DFT-r2SCAN run on AlRhO3 [R-3] (remark: without LO-TO splitting) finished: highest phonon wavenumber at q = 0 (without LO–TO splitting) = 716 1/cm
DFT-r2SCAN run on ordered Cs0.5Li0.5Cl [No. 129] (remark: without LO-TO splitting) finished: highest phonon wavenumber at q = 0 (without LO–TO splitting) = 380 1/cm
DFT-r2SCAN run on CaZn2P2 [No. 164] (remark: without LO-TO splitting) finished: highest phonon wavenumber at q = 0 (without LO–TO splitting) = 303 1/cm
DFT-r2SCAN run on Sr(N3)2 (strontium diazide) [No. 70] (remark: without LO-TO splitting) finished: highest phonon wavenumber at q = 0 (without LO–TO splitting) = 2182 1/cm
r2SCAN+rVV10 run on MgZrRhTl [No. 216] (remark: without LO-TO splitting) finished: highest phonon wavenumber at q = 0 (without LO–TO splitting) = 287 1/cm
DFT-r2SCAN run on YTiNbO6 [No. 11] (remark: without LO-TO splitting) finished: highest phonon wavenumber at q = 0 (without LO–TO splitting) = 870 1/cm
DFT-r2SCAN run on orthorhombic germanium(II) sulfide (remark: without LO-TO splitting) finished: highest phonon wavenumber at q = 0 (without LO–TO splitting) = 343 1/cm
r2SCAN+rVV10 run on Cs2NaGaAs2 [No. 72] (remark: without LO-TO splitting) finished: highest phonon wavenumber at q = 0 (without LO–TO splitting) = 220 1/cm
r2SCAN+rVV10 run on TlCNO [Ima2] (remark: without LO-TO splitting) finished: highest phonon wavenumber at q = 0 (without LO–TO splitting) = 2090 1/cm
r2SCAN+rVV10 run on K3Ag2Cl5 [No. 44] (remark: without LO-TO splitting) finished: highest phonon wavenumber at q = 0 (without LO–TO splitting) = 206 1/cm
r2SCAN+rVV10 run on BaAl2Te4 [No. 125] (remark: without LO-TO splitting) finished: highest phonon wavenumber at q = 0 (without LO–TO splitting) = 365 1/cm
DFT-PBEsol run on Sr2PdTiO6 [No. 12] (remark: without LO-TO splitting) finished: highest phonon wavenumber at q = 0 (without LO–TO splitting) = 770 1/cm